Simulation summary

[DFT-r2SCAN] Co2PdS4 in Fd-3m, #227: theoretical band-gap energy = 0.00 eV
[DFT-r2SCAN] LaSc2Zn6 in P6/mmm, #191: theoretical band-gap energy = 0.00 eV
[DFT-r2SCAN] Ru2Sn13 in P-1, #2: theoretical band-gap energy = 0.00 eV
[DFT-HSE06] C6H12MnN8O4 in P-1, #2: theoretical band-gap energy = 2.10 eV
[DFT-HSE06] Ti2Pd2GaBi in I-42d, #122: theoretical band-gap energy = 0.69 eV
[r2SCAN+rVV10] Ga2TeSeS in Cc: theoretical band-gap energy = 0.73 eV
[DFT-HSE06] bismuth antimonide (BiSb) in Imm2, #44: theoretical band-gap energy = 0.00 eV
[DFT-r2SCAN] Gd2W2O9 in Cmcm: theoretical band-gap energy = 2.60 eV